Computed values

[revPBE+D3(BJ)] ordered Bi2S1.5Te1.5, two-dimensional structure: electron affinity = 4.93 eV